r²SCAN+rVV10 predicts that the enol tautomer of acetylacetone on pristine NiO(100) (not dissociated, surface concentration 0.73E14 cm-2) (remark: no Hubbard U) has a net Bader charge on the adsorbate of 0.00 e, a vacuum level shift on adsorption of -0.74 eV and a magnitude of the adsorbate's Hirshfeld spin moment of 0.02 μB.
rev-vdW-DF2//r²SCAN+rVV10 gives CF precursor or gas species adsorbed on hydroxylated anatase TiO2(001), terminal OH site density 4.7/nm² (coverage 0.78 per nm², reacted: split into CO (with O from the surface, unbound) and F (on Ti), 1 C-F bond opened) (remark: not checked against measurements; electrons probably enter the slab's conduction band, so it's sensitive to the cell and method; the real surface's reconstruction is left out; other products may be lower) a reactive adsorption energy from the gas (negative if exothermic) of -4.38 eV.
r²SCAN+rVV10 on r²SCAN geometries gives an added W atom in a-LaAlO3 (defect charge +5, E_F at mid-gap, mean over cells (lowest-energy site in each)) (remark: not checked against measurements; a learned potential made the glass) a solution energy (against bulk W) of 1.54 eV and a solution energy (against a free W atom) of -6.82 eV.
r²SCAN on r²SCAN+rVV10 geometries gives reacted ZnEt2 (split into C2H5Zn (on Ge and O) and C2H5 (on Si)) on dimer-reconstructed Si0.5Ge0.5(100) bearing OH on Si and H on Ge in all dimers, in an alternating left-right pattern along the row (0.82 nm⁻² coverage) (remark: one random arrangement of the alloy; other products may be lower) a shift of the vacuum level by the adsorbate (relative to the adsorbate-free surface) of -0.16 eV.
DFT-PBEsol gives diffusion of the pair of substitutional B and a vacancy on Si sites along the (011) twin boundary in C54 TiSi2 (axes ordered a < b < c) (remark: not checked against measurements) a migration barrier (along [100]) of 1.23 eV, a migration barrier (along [01-1]) of 0.88 eV, a migration barrier in the easiest direction minus the bulk's of -0.08 eV and a migration barrier in the easiest direction minus the bulk's, plus the segregation energy of -0.65 eV.
DFT-HSE06 predicts that a fluorine atom occupying an oxygen lattice site complexed with a sulfur atom occupying an oxygen lattice site in quartz (silicon(IV) oxide) [P3_221] (charge 0, spin 1/2, about C1 symmetry, nucleus: Si with 2 O at 1.62 to 1.64 Å and 1 S at 2.11 Å, with the most spin) (remark: this charge is never the stable one; the isotropic part lacks core polarization) has an isotropic ²⁹Si hyperfine coupling a of -1062 MHz and an axial ²⁹Si hyperfine coupling b (A∥ = a + 2b) of -59.9 MHz.
LAK on r²SCAN geometries predicts that GaAs (F-43m) with Hf on 6.25% of the Ga sites (1.4×10²¹ cm⁻³) (periodic array of neutral dopants, at the undoped r2SCAN lattice, no spin-orbit coupling) (remark: not checked against measurements) has a calculated mean energy of the majority-spin impurity band in the gap (above the valence band edge) of 1.61 eV, a calculated bottom of the majority-spin impurity band in the gap (above the valence band edge) of 1.38 eV, a calculated top of the majority-spin impurity band in the gap (above the valence band edge) of 1.74 eV, a filling of the majority-spin impurity band in the gap of 70 %, a share on Hf of the majority-spin impurity band in the gap of 62 % and a share on Hf's neighbors of the majority-spin impurity band in the gap of 5 %.
HSE06 on r²SCAN geometries gives an added Au atom in a-SiO2 (E_F at midgap) (remark: not checked against measurements; a learned potential made the glass) a most stable charge state of 1 e.
HSE06 on r²SCAN geometries gives an added Ni atom in a-Ta2O5 (defect charge +2, ensemble average over cells) (remark: not checked against measurements; a learned potential made the glass) a barrier to migrate 10 Å from its lowest site of 1.54 eV.
HSE06-D3(BJ)//r²SCAN+rVV10 predicts that the etch step SF6(g) → F (on 1 Zr) + F (on 2 Zr) + SF4 (on 1 Zr), where the SF4 is held only through its F, with no bond from its S to the surface (SF6 breaking its S-F bond) on bare monoclinic ZrO2(-111) (1.33 nm² cell) (remark: not checked against measurements) has an energy of the same dissociation (from the separated reactants to its lowest product found, which may be bonded otherwise than in the equation) of -2.12 eV.
r²SCAN with semicore states predicts that an O atom (bonded to 3 Ga at 1.83 to 2.00 Å) (the higher in coupling of 2 such) in a-Ga2O3 (non-defective cell, melt-quench realization 7) (remark: such values missed their lab check; a learned potential made the glass) has a quadrupole coupling C_Q of ¹⁷O of 5.03 MHz.
PBEsol ΔSCF on HSE06 geometries predicts that a Zr atom (bonded to 5 O at 2.09 to 2.22 Å and 1 Al at 3.03 Å; 2.0 Å from the defect's centre; 0.9 Å into the amorphous ZrO2 from the interface) at an O vacancy (charge -1; spin moment 1 μB; 0.1 Å into the amorphous Al2O3 from the interface) in a stack of a-ZrO2/a-Al2O3 stack (remark: atoms' shifts narrowly missed their lab check; one small model of the interface) has an initial-state part of the Zr 3d shift (relative to the same atom without the defect) of -0.72 eV and a final-state (screening) part of the Zr 3d shift (relative to the same atom without the defect) of -0.74 eV.
r²SCAN with semicore states gives a Zn atom (bonded to 4 O at 1.91 to 2.04 Å) (the higher in coupling of 2 such) in In-Zn-O in the amorphous phase (In:Zn at. ratio 1:5) (non-defective cell, melt-quench realization 3) (remark: such values missed their lab check; a learned potential made the glass) a quadrupole coupling C_Q of ⁶⁷Zn of 23.6 MHz.
PBEsol ΔSCF on r²SCAN+rVV10 geometries predicts that a Pt atom (bonded to 4 C, and to 3 Ru of the surface) of intact adsorbed Pt(MeCp)Me3 on bare Ru(0001) surface (0.99 nm⁻² coverage) (remark: its lab check passed, but had no case like this; partly dissociated, with a bond stretched by over 18%; its calibration, in a metal, may not carry over; at best metastable, as a reacted form is lower; less sure for a transition metal in a compound) has a core-level Pt 4f7/2 binding energy (from the Fermi level, calibrated to one measured line) of 72.11 eV.
r²SCAN+rVV10 predicts that Re on Al's site in AlSb [F-43m] (remark: this charge state isn't settled) has a distance from the Re atom to its nearest neighbour, Sb (charge +1) of 2.61 Å and a displacement of the Re atom from the lattice site (charge +1) of 0.07 Å.
r²SCAN+rVV10//rev-vdW-DF2 gives TiI4 adsorbed on Al-terminated Al3Ti(110) precovered with 17.1 H per nm² (1.4 nm² cell) (remark: the same calculation in rev-vdW-DF2 missed its lab check on clean surfaces; the surface itself rearranges; the layer rearranges into a higher form than its reference, and a lower one may exist; an adsorbed state may be short-lived; it may split as it lands; the search may have missed a lower arrangement of the layer) an adsorption energy (negative if bound) of -1.41 eV.
r²SCAN on HSE06 geometries gives Y on Al's site next to Y on Al's site in α-Al2O3 [R-3c] (charge +2, spin 1, about C1 symmetry, nucleus: O with 3 Al at 1.87 to 2.02 Å, with the most spin) (remark: in a test radical the isotropic part was over 25% off the all-electron value) an isotropic ¹⁷O hyperfine coupling a of -38.2 MHz and an axial ¹⁷O hyperfine coupling b (A∥ = a + 2b) of -47.3 MHz.
DFT-HSE06 gives interstitial H (charge 0; as H on metal; nearest metals Zn at 1.8 Å, Ga at 2.0 Å, Zn at 2.7 Å, In at 3.1 Å and Ga at 3.1 Å) in a-InGaZnO4 cooled at a rate of 270 × 10¹² K/s (remark: not checked against measurements; a learned potential made the glass; the structure isn't a minimum in HSE06) an energy relative to the mean of the two neighbouring charge states (positive if this form is never stable, counting only the hydride at -1) of 2.22 eV.
DFT-r2SCAN predicts that rutile-phase GeO2 (space group P42/mnm) with 6.25% of the Ge atoms replaced by Sb (2.2×10²¹ cm⁻³) (periodic neutral impurities, r2SCAN lattice of the undoped host, spin-orbit coupling neglected) (remark: the same calculation in HSE06 missed its lab check) has a Fermi level above the valence band edge of 3.887 eV, a rise of the absorption edge of 1.735 eV, an optical effective mass of the electrons of 0.564 m_e and a unscreened plasma energy of 2.34 eV.
DFT-PBEsol gives interstitial H at the Σ5 (310)[001] symmetric tilt grain boundary in fluorite NiSi2 (1 solute atom per 0.92 nm²) (remark: not checked against measurements; the fracture surfaces are metastable; the cut leaves faces that lie above the crystal's plain ones) a Rice-Wang change in the work of separation per solute atom (negative if embrittling) (solute left where the cleavage finds it) of -0.73 eV.
HSE06 ΔSCF on r²SCAN geometries predicts that the nearest metal to an H on metal at an O vacancy holding one H (charge -1; with two electrons trapped on metals) in Ga-Zn-O in the amorphous phase (Ga:Zn at. ratio 1:1) (remark: not checked against measurements; a learned potential made the glass; some sites may ionize in a larger cell; some sites aren't minima in HSE06; some sites include a lasting rearrangement of the glass) has a scatter (1σ) of the core-level Zn 2p binding-energy shift (over 11 sites where that is Zn) of 0.32 eV.
RPBE//rev-vdW-DF2 predicts that CH3C(CH2)NH2 adsorbed on Al/Cu-terminated η2-CuAl(001) (axes b < c < a) (remark: the same calculation in rev-vdW-DF2 missed its lab check on binding energies) has a harmonic free energy of adsorption at 10 Pa (200 °C) of 0.43 eV, a harmonic free energy of adsorption at 10 Pa (300 °C) of 0.73 eV and a harmonic free energy of adsorption at 10 Pa (400 °C) of 1.02 eV.
optB86b-vdW on r²SCAN geometries predicts that vacancy-assisted beryllium migration in gold dialuminide [Fm-3m] (substituting for Al, as a complex with a vacant Al site) (remark: the same calculation in r2SCAN missed its lab check) has an activation energy of diffusion at a fixed vacancy concentration of 1.13 eV.
optB88-vdW on rev-vdW-DF2 geometries predicts that an ordered monolayer of the thiol C12H10S (R-SH → RS* + H*, R = biphenyl-4-yl, H* on a surface anion) on clean wurtzite ZnO(10-10) (grafting density 2.98 molecules/nm², 1 per simulation cell) (remark: this kind of calculation missed its lab check; such changes were mostly too negative) has a change in work function on coating (the step in the vacuum level, with no band bending) of -0.71 eV.